Q: What does DFT (r2SCAN) give for Fe2Pt3Cu (P4/mmm, tetragonal)?
A: The field gradient Vzz (Fe) is 1.91 ×10²¹ V/m², the field gradient's asymmetry (Fe) is 0.00, the field gradient Vzz (Cu) is -0.43 ×10²¹ V/m², the field gradient's asymmetry (Cu) is 0.00, the quadrupole coupling size (Cu) is 2.27 MHz and the highest NQR line (Cu) is 1.13 MHz.

Q: What does DFT (r2SCAN) give for Ni4Al3Si (R3, rhombohedral)?
A: The colour CIELAB (L*) is 76, the colour CIELAB (a*) is -4, the colour CIELAB (b*) is -2 and the colour CIELAB (C*) is 5.

Task: estimate the r2SCAN+rVV10 result for BaAl2Te4 (P4/nbm, tetragonal).
Answer: formation energy -1.06 eV per atom

Task: estimate the r2SCAN+U+rVV10 shifted to the HSE06 gap result for Rb2VI4Cl2 (C2/m, monoclinic).
Answer: calculated onset above band gap 0.39 eV, onset of direct absorption at 10 per μm 1.80 eV and efficiency of an ideal solar cell 0.5 μm thick by direct absorption 23.4 %

Task: estimate the r2SCAN+U+rVV10 result for C6H20CoN2O12 (P-1, triclinic).
Answer: effective density of valence states at 300 K 2.1e+21 per cm³, distance to the next valence band of its spin 0.09 eV and distance to the valence top of the other spin 0.01 eV

Q: What does hybrid DFT (HSE06) give for Sr2RhN2 (I4/mmm, tetragonal)?
A: The calculated band gap is 0.00 eV.

Q: What does DFT (r2SCAN) give for CaRh3Ga2 (P6/mmm, hexagonal)?
A: The mean Bader charge (Ca) is 1.45 e, the mean Bader charge (Rh) is -0.73 e and the mean Bader charge (Ga) is 0.37 e.

Q: What does DFT (r2SCAN) give for NbFe4Ru (F-43m, cubic)?
A: The states at the Fermi level is 0.77 per eV per atom.